First-principles data

## C₁₀H₁₄N₂O₄S in P1̄
r2SCAN+rVV10 results
hole mass (at 5° from [101]): 12 m_e
hole mass (at 25° from [10−1]): 31 m_e
hole mass (at 16° from the normal to the ac plane): 42 m_e

## RhUS₃ in Pnma
r²SCAN results
shear modulus: 44.1 GPa
Young's modulus: 116 GPa
Poisson ratio: 0.31
density: 7.77 g/cm³
hydrostatic bulk modulus: 102 GPa
universal anisotropy index: 0.33

## Mg₄RhZn in I4/mcm
r²SCAN results
electrons per atom (filled shells, Rh 4d): 9.1
band centre from the Fermi level (filled shells, Rh 4d): -2.40 eV
electrons per atom (filled shells, Zn 3d): 10
band centre from the Fermi level (filled shells, Zn 3d): -7.50 eV

## ThCr2Si2-type TlCo₂Se₂ in I4/mmm
r²SCAN results
magnetic moment: 0.0 μB per atom

## NdSb (neodymium monoantimonide) in P4/mmm
r2SCAN+rVV10 results
mean Bader basin volume (Nd): 22.2 Å³
mean Bader basin volume (Sb): 34.9 Å³

## Pt2Ag5 in C2/m
r²SCAN results
electrons per atom (filled shells, Pt 5d): 9.3
band centre from the Fermi level (filled shells, Pt 5d): -2.37 eV
electrons per atom (filled shells, Ag 4d): 9.9
band centre from the Fermi level (filled shells, Ag 4d): -4.57 eV

## Y3Co7Ga2 in R-3m
r²SCAN results
log moment slope with log volume: 1.20
hydrostatic bulk modulus: 119 GPa

## Nb4AlC2As in P-6m2
r²SCAN results
resistivity times mean free path along worst axis: 57.0 ×10⁻¹⁶ Ω m²

## Sr₅SnSi₂ in I4/mcm
r²SCAN results
interband ε2 (0.5 eV): 2.4
interband ε2 (0.75 eV): 6.3
interband ε2 (1 eV): 6.7
interband ε2 (1.25 eV): 7.4
interband ε2 (1.5 eV): 11
interband ε2 (2 eV): 16

## ZnTiN₂ (zinc titanium nitride) in I4̄2d
r²SCAN results
electrons per atom (filled shells, Zn 3d): 9.9
band centre from the valence band top (filled shells, Zn 3d): -5.33 eV
electrons per atom (filled shells, Ti 3d): 2.2
band centre from the valence band top (filled shells, Ti 3d): -2.26 eV
electrons per atom (filled shells, N 2p): 4.4
band centre from the valence band top (filled shells, N 2p): -2.15 eV

## ordered Rb₀.₅Na₀.₅BF₄ in R3̄m
r2SCAN shifted to the HSE06 gap results
onset of direct absorption at 1 per μm: 11.07 eV
computed onset above band gap: 0.53 eV
onset of direct absorption at 10 per μm: 11.60 eV
direct absorption at 589 nm: 0.00 per μm
efficiency of an ideal solar cell 0.5 μm thick by direct absorption: 0.0 %

## La₅Ru₂Ga in I4/mcm
r²SCAN results
reflectance (450 nm): 59 %
reflectance (550 nm): 62 %
reflectance (633 nm): 64 %
reflectance (650 nm): 64 %